Task: estimate the DFT-r2SCAN result for tetragonal BiSn₂Ag₂ (#127).
Answer: elastic constant (C11) 68.0 GPa, elastic constant (C12) 66.5 GPa, elastic constant (C13) 59.8 GPa, elastic constant (C33) 63.3 GPa, elastic constant (C44) 12.8 GPa and elastic constant (C66) 8.1 GPa

Task: estimate the r2SCAN+rVV10 result for monoclinic WTlCsS₄ (#11).
Answer: elastic constant (C11) 37.8 GPa, elastic constant (C12) 9.0 GPa, elastic constant (C13) 11.9 GPa, elastic constant (C22) 42.7 GPa, elastic constant (C23) 9.5 GPa and elastic constant (C33) 36.1 GPa

Q: What does r2SCAN+rVV10 give for C11H12F2O4 (C2)?
A: The elastic constant (C46) is 0.8 GPa.

Q: What does r2SCAN+rVV10 give for rhombohedral Bi₂CaO₄ (#166) (remark: elastically unstable)?
A: The elastic constant (C11) is 127 GPa, the elastic constant (C12) is 108 GPa, the elastic constant (C13) is 19.1 GPa, the elastic constant (C33) is 46.3 GPa, the elastic constant (C44) is -3.9 GPa and the elastic constant (C14) is -1.5 GPa.

Q: What does DFT-r2SCAN give for orthorhombic Zn₂PtLa (#63)?
A: The elastic constant (C44) is 28.3 GPa, the elastic constant (C55) is 56.5 GPa and the elastic constant (C66) is 16.6 GPa.

Q: What does DFT-r2SCAN give for triclinic Bi₂Au₃Pd₂ (#2)?
A: The elastic constant (C24) is 5.1 GPa, the elastic constant (C25) is 1.6 GPa, the elastic constant (C26) is -5.0 GPa, the elastic constant (C34) is 10.2 GPa, the elastic constant (C35) is 1.7 GPa and the elastic constant (C36) is -7.5 GPa.

Task: estimate the DFT-r2SCAN result for monoclinic Ir₂MgSc₈ (#12).
Answer: elastic constant (C44) 35.3 GPa, elastic constant (C55) 23.3 GPa, elastic constant (C66) 36.8 GPa, elastic constant (C15) -1.6 GPa, elastic constant (C25) -3.5 GPa and elastic constant (C35) 8.6 GPa

Task: estimate the DFT-r2SCAN result for orthorhombic WGd₃B₇ (#63).
Answer: elastic constant (C44) 156 GPa, elastic constant (C55) 179 GPa and elastic constant (C66) 143 GPa

Q: What does r2SCAN+U give for La4NiFe3O12 (P-1)?
A: The elastic constant (C44) is 87.0 GPa, the elastic constant (C55) is 86.6 GPa, the elastic constant (C66) is 68.2 GPa, the elastic constant (C14) is 1.2 GPa, the elastic constant (C15) is -4.2 GPa and the elastic constant (C16) is -0.6 GPa.

Task: estimate the DFT-r2SCAN result for monoclinic Sc₆Se₂S₃ (#12).
Answer: elastic constant (C11) 145 GPa, elastic constant (C12) 50.6 GPa, elastic constant (C13) 65.9 GPa, elastic constant (C22) 145 GPa, elastic constant (C23) 64.4 GPa and elastic constant (C33) 126 GPa

Q: What does r2SCAN+U give for monoclinic Fe₅O₈ (#12)?
A: The elastic constant (C44) is 58.6 GPa, the elastic constant (C55) is 53.8 GPa, the elastic constant (C66) is 25.3 GPa, the elastic constant (C15) is 27.0 GPa, the elastic constant (C25) is -13.8 GPa and the elastic constant (C35) is -3.4 GPa.

Q: What does r2SCAN+rVV10 give for monoclinic C₁₂H₂₂Si₂ (#14)?
A: The elastic constant (C11) is 15.7 GPa, the elastic constant (C12) is 4.9 GPa, the elastic constant (C13) is 3.4 GPa, the elastic constant (C22) is 15.0 GPa, the elastic constant (C23) is 10.1 GPa and the elastic constant (C33) is 16.1 GPa.

Q: What does DFT-r2SCAN give for trigonal SnAu₆Ca₂ (#164)?
A: The elastic constant (C11) is 105 GPa, the elastic constant (C12) is 71.6 GPa, the elastic constant (C13) is 80.8 GPa, the elastic constant (C33) is 119 GPa, the elastic constant (C44) is 26.6 GPa and the elastic constant (C14) is 14.5 GPa.

Q: What does DFT-r2SCAN give for monoclinic RhYLa₂O₆ (#14)?
A: The elastic constant (C46) is 5.0 GPa.

Task: estimate the r2SCAN+rVV10 result for orthorhombic AgTlTe (#62).
Answer: elastic constant (C44) 20.1 GPa, elastic constant (C55) 13.4 GPa and elastic constant (C66) 15.7 GPa

Q: What does r2SCAN+rVV10 give for monoclinic ScAg₃Y₂Te₆ (#12)?
A: The elastic constant (C11) is 53.5 GPa, the elastic constant (C12) is 40.6 GPa, the elastic constant (C13) is 50.5 GPa, the elastic constant (C22) is 89.0 GPa, the elastic constant (C23) is 37.1 GPa and the elastic constant (C33) is 73.9 GPa.

Q: What does r2SCAN+rVV10 give for monoclinic C₄H₈CuN₄O₈ (#15)?
A: The elastic constant (C44) is 19.7 GPa, the elastic constant (C55) is 20.5 GPa, the elastic constant (C66) is 11.4 GPa, the elastic constant (C15) is 11.2 GPa, the elastic constant (C25) is -3.4 GPa and the elastic constant (C35) is -0.1 GPa.

Q: What does r2SCAN+U give for monoclinic InCo₄O₈ (#12)?
A: The elastic constant (C44) is 43.2 GPa, the elastic constant (C55) is 53.0 GPa, the elastic constant (C66) is 113 GPa, the elastic constant (C15) is 13.0 GPa, the elastic constant (C25) is -10.6 GPa and the elastic constant (C35) is 3.6 GPa.

Q: What does r2SCAN+U give for brownmillerite Cr₂Ca₂O₅?
A: The elastic constant (C11) is 259 GPa, the elastic constant (C12) is 105 GPa, the elastic constant (C13) is 80.1 GPa, the elastic constant (C22) is 237 GPa, the elastic constant (C23) is 91.7 GPa and the elastic constant (C33) is 215 GPa.

Task: estimate the r2SCAN+rVV10 result for InGeS3 (C2/m).
Answer: elastic constant (C11) 59.1 GPa, elastic constant (C12) 25.4 GPa, elastic constant (C13) 22.0 GPa, elastic constant (C22) 119 GPa, elastic constant (C23) 17.9 GPa and elastic constant (C33) 32.5 GPa

Task: estimate the DFT-r2SCAN result for Pd2SnSi (Pmn21).
Answer: elastic constant (C11) 146 GPa, elastic constant (C12) 113 GPa, elastic constant (C13) 117 GPa, elastic constant (C22) 189 GPa, elastic constant (C23) 103 GPa and elastic constant (C33) 192 GPa

Task: estimate the r2SCAN+rVV10 result for CeS2Br2 (C2/m).
Answer: elastic constant (C46) -0.7 GPa

Task: estimate the DFT-r2SCAN result for orthorhombic SnInSc (#63).
Answer: elastic constant (C11) 124 GPa, elastic constant (C12) 34.9 GPa, elastic constant (C13) 64.0 GPa, elastic constant (C22) 112 GPa, elastic constant (C23) 28.2 GPa and elastic constant (C33) 132 GPa

Q: What does DFT-r2SCAN give for hexagonal Bi₂PdSc₆ (#189)?
A: The elastic constant (C11) is 127 GPa, the elastic constant (C12) is 47.6 GPa, the elastic constant (C13) is 52.0 GPa, the elastic constant (C33) is 99.9 GPa and the elastic constant (C44) is 47.2 GPa.